DFT results

[r²SCAN+rVV10] perovskite SrTiO3 with 1 In for Ti and 1 F for O in 8 formula units, lowest arrangement found, stress-free, space group P1, pseudocubic axes a ≤ b ≤ c (remark: not checked against measurements; the cell is polar, so this may be a frozen ferroelectric's response; omits the quantum motion that keeps real SrTiO3 non-polar; includes local shifts around the defects): ionic polarisation (point-charge model, formal valences) = 12.2 μC/cm²
[DFT-LDA] rutile TiO2 with 2 Ti replaced by B and 1 oxygen vacancy in a supercell of 12 formula units, minimum-energy configuration among those examined, no residual stress, sp. gr. P1, rutile parent-cell axes (a ≤ b) (remark: not checked against measurements; the rutile cell is partly reconstructed; the rutile cell can't hold a distortion that may lower it; the cell is polar, so this may be a frozen ferroelectric's response; undoped rutile TiO2 comes out much too soft; includes local shifts around the defects): ionic polarisation (point-charge model, formal valences) = 23.0 μC/cm²